KLiVCl6 [C2]
functional: r2SCAN+U+rVV10
mean K Bader volume: 21.6 Å³
mean Li Bader volume: 3.5 Å³
mean V Bader volume: 8.3 Å³
mean Cl Bader volume: 31.7 Å³

SnRuPr [Pnma]
functional: r2SCAN meta-GGA
mean Pr Bader volume: 21.4 Å³
mean Ru Bader volume: 23.4 Å³
mean Sn Bader volume: 24.0 Å³